{"compound": "tetragonal (P42/nmc) ZrO2 with uncompensated vacancies on 1.56% of the O sites", "system": "clamped to the polar phase's (001) plane at 0% biaxial strain, in its own lowest orientation, Zr32O63 cell", "method": "r²SCAN+rVV10", "density [g/cm^3]": 6.022, "effective IR-active phonon frequency [cm^-1]": 202}
{"compound": "amorphous PtAl (a-PtAl)", "system": "amorphized by a melt-quench cycle", "method": "DFT-PBEsol", "remark": "a learned potential made the glass", "density [g/cm^3]": 12.1, "volume change from the P213 crystal with as many atoms (uncertain by 0.5 points or more) [%]": 5.6}
{"compound": "t-phase Hf0.5Zr0.5O2 (P42/nmc) with 6.25% Al (cation-site basis) and 1.56% compensating O vacancies (O-site basis)", "system": "on a (111) polar-phase template at -1% epitaxial strain, in its own energetically favored orientation, one Hf15Zr15Al2O63 quasirandom configuration", "method": "r²SCAN+rVV10", "remark": "the tetragonal cell is distorted, and is tetragonal only on average", "density [g/cm^3]": 7.986, "effective IR-active phonon frequency [cm^-1]": 230}
{"compound": "WC", "space_group": "No. 187", "system": "randomly distributed Si_W substitutional defects, 11.8 defects per 100 lattice sites, i.e. 24% of the W sublattice", "method": "DFT-PBEsol", "remark": "some light atoms bonded to each other", "density [g/cm^3]": 13.0, "ΔV/V0 vs. the defect-free crystal with equal site count (uncertainty ≥ 0.5 percentage points) [%]": -1.2}
{"compound": "monoclinic (P21/c) HfO2", "system": "clamped to the polar phase's (111) plane at -2% biaxial strain, in its own lowest orientation", "method": "r²SCAN+rVV10", "remark": "the monoclinic phase is strongly distorted", "density [g/cm^3]": 10.237, "effective IR-active phonon frequency [cm^-1]": 317}
{"compound": "Gd-doped wurtzite GaN with Gd on 50% of cation sites", "system": "zero pressure, one Ga24Gd24N48 SQS", "method": "r²SCAN+rVV10", "density [g/cm^3]": 7.205, "effective frequency of polar phonons polarized perpendicular to c [cm^-1]": 395, "effective polar phonon frequency along c [cm^-1]": 355}
{"compound": "polar orthorhombic (Pca21) Hf0.5Zr0.5O2 with Gd on 12.5% of the cation sites and compensating vacancies on 3.12% of the O sites", "system": "(001) film at -2% biaxial strain, one quasi-random Hf14Zr14Gd4O62 cell", "method": "r²SCAN+rVV10", "density [g/cm^3]": 8.357, "effective IR-active phonon frequency [cm^-1]": 301}
{"compound": "wurtzite GaN co-doped with Sr (25% of cation sites) and Sn (25% of cation sites)", "system": "zero pressure, one Ga24Sr12Sn12N48 SQS", "method": "r²SCAN+rVV10", "density [g/cm^3]": 5.829}